First-principles data

monoclinic La4RuZn2 (C2/m) | HSE | electronic density of states near the Fermi level (within about 0.2 eV) 0.668 states/eV per atom
tetragonal Mg4Sc5Rh (P4/mmm) | r²SCAN+rVV10 (remark: doubtful) | electronic density of states near the Fermi level (within about 0.2 eV) 0.796 states/eV per atom
rhombohedral In4AlN3P2 (R3m) | HSE | electronic density of states near the Fermi level (within about 0.2 eV) 0.056 states/eV per atom
Sc4AuGa3 (P4/mmm), (110) surface, 7.1 Å film | r²SCAN+D3(BJ)-ATM (remark: doubtful) | electronic density of states near the Fermi level (within about 0.2 eV) 0.856 states/eV per atom
Sc6O5 (C2/m), (010) surface, 14.1 Å film | GGA-PBEsol | electronic density of states near the Fermi level (within about 0.2 eV) 0.571 states/eV per atom
trigonal Mg2Ag3In(11-20) surface (P-3m1), 7.0 Å film | GGA-PBEsol (remark: doubtful) | electronic density of states near the Fermi level (within about 0.2 eV) 0.425 states/eV per atom
trigonal NiSiP2 (P3m1) | HSE | electronic density of states near the Fermi level (within about 0.2 eV) 0.243 states/eV per atom | ⟨v_F⟩ 7.596 10⁵ m/s
tetragonal IrRhCo2(1 0 0) surface (I-4m2), 5.4 Å film | HSEsol | electronic density of states near the Fermi level (within about 0.2 eV) 0.414 states/eV per atom | spin polarisation near the Fermi level -4.36 % | maximum atom-resolved spin moment 2.274 μ_B
Ta3VW2 (P4/mmm), (110) surface, 6.8 Å film | GGA-PBEsol | electronic density of states near the Fermi level (within about 0.2 eV) 1.131 states/eV per atom
monoclinic Au8Ga2Sb(1 1 0) surface (C2/m), 11.2 Å film | rev-vdW-DF2 (remark: doubtful) | electronic density of states near the Fermi level (within about 0.2 eV) 0.312 states/eV per atom
MnCoPtGa (F-43m), (110) surface, 6.3 Å film | GGA-PBEsol | electronic density of states near the Fermi level (within about 0.2 eV) 0.808 states/eV per atom | spin polarisation near the Fermi level -18.54 % | maximum atom-resolved spin moment 3.731 μ_B
Ca3Mg2In2, thin film exposing the (001) face, about 10 Å thick (on the ordered crystal's own axes), with Sr for the outermost Ca | LDA | electronic density of states near the Fermi level (within about 0.2 eV) 0.583 states/eV per atom
tetragonal PuOs2Si2(1 0 0) surface (I4/mmm), 6.1 Å film | LDA | electronic density of states near the Fermi level (within about 0.2 eV) 2.360 states/eV per atom | spin polarisation near the Fermi level 74.26 % | maximum atom-resolved spin moment 4.948 μ_B
TaW4Mo4, thin film exposing the (100) face, about 10 Å thick (on the ordered crystal's own axes) | r²SCAN | electronic density of states near the Fermi level (within about 0.2 eV) 0.728 states/eV per atom
orthorhombic V4WRu (Cmmm) | GGA-PBEsol | electronic density of states near the Fermi level (within about 0.2 eV) 0.500 states/eV per atom | shear modulus (VRH average) 114.8 GPa | Hill-averaged Young's modulus 298.4 GPa | isotropic Poisson ratio (VRH) 0.300 | longitudinal sound velocity v_l (polycrystalline) 6.291 km s⁻¹ | v_t (polycrystal) 3.365 km s⁻¹
Mg6Pt2Ag (P-3m1) | GGA-PBEsol | electronic density of states near the Fermi level (within about 0.2 eV) 0.356 states/eV per atom
monoclinic MnPSe4 (C2/m), two-dimensional crystal, 1 layer | r²SCAN+rVV10 | electronic density of states near the Fermi level (within about 0.2 eV) 0.289 states/eV per atom | spin polarisation near the Fermi level -3.27 % | maximum atom-resolved spin moment 3.083 μ_B
monoclinic WP2(1 1 0) surface (C2/m), 8.7 Å film | optB88-vdW | electronic density of states near the Fermi level (within about 0.2 eV) 0.487 states/eV per atom
paramontroseite VO2(1 0 0) surface, 18.5 Å film | WC | electronic density of states near the Fermi level (within about 0.2 eV) 0.402 states/eV per atom | spin polarisation near the Fermi level 99.73 % | maximum atom-resolved spin moment 1.106 μ_B
orthorhombic CrIr5 (Amm2) | HSE | electronic density of states near the Fermi level (within about 0.2 eV) 0.666 states/eV per atom
Ca3MgAg2 (P4/mmm) | GGA-PBEsol | electronic density of states near the Fermi level (within about 0.2 eV) 0.815 states/eV per atom | shear modulus (VRH average) 16.51 GPa | Hill-averaged Young's modulus 42.62 GPa | C11 56.55 GPa | C12 22.93 GPa | C13 26.83 GPa
Co5Ag3 (Imm2), (100) surface, 3.9 Å film | GGA-PBEsol | electronic density of states near the Fermi level (within about 0.2 eV) 1.141 states/eV per atom | spin polarisation near the Fermi level -77.32 % | maximum atom-resolved spin moment 1.918 μ_B
orthorhombic Rh2Ni (Pmmn) | r²SCAN | electronic density of states near the Fermi level (within about 0.2 eV) 1.128 states/eV per atom | spin polarisation near the Fermi level -11.42 % | maximum atom-resolved spin moment 0.896 μ_B
trigonal PdCo2NiGe2(11-20) surface (P3m1), 4.0 Å film | GGA-PBEsol | electronic density of states near the Fermi level (within about 0.2 eV) 0.984 states/eV per atom | spin polarisation near the Fermi level -46.65 % | maximum atom-resolved spin moment 1.597 μ_B
tetragonal Ti5Rh4Pt(1 1 0) surface (P4/mmm), 8.2 Å film | HISS | electronic density of states near the Fermi level (within about 0.2 eV) 0.609 states/eV per atom
CeO (Fm-3m), (001) surface, 12.3 Å film | WC | electronic density of states near the Fermi level (within about 0.2 eV) 2.366 states/eV per atom
orthorhombic La2Cu2Ga(1 0 0) surface (Immm), 6.4 Å film | r²SCAN+SOC | electronic density of states near the Fermi level (within about 0.2 eV) 0.747 states/eV per atom
Pd7CuAs2 (I4/mmm), (100) surface, 4.0 Å film | r²SCAN (remark: doubtful) | electronic density of states near the Fermi level (within about 0.2 eV) 0.366 states/eV per atom
Ir2In3 (P-3m1), (0001) surface, 11.0 Å film | GGA-PBEsol | electronic density of states near the Fermi level (within about 0.2 eV) 0.557 states/eV per atom
Zr3C2N, (10-10) film, about 8 Å thick ({211} on the underlying cubic axes), with B for the outermost C | r²SCAN | electronic density of states near the Fermi level (within about 0.2 eV) 0.510 states/eV per atom
Lu2Ni2In, thin film exposing the (100) face, about 7 Å thick | HSE | electronic density of states near the Fermi level (within about 0.2 eV) 0.460 states/eV per atom
monoclinic Ba2Zn2Al (C2/m) | HSE | electronic density of states near the Fermi level (within about 0.2 eV) 0.674 states/eV per atom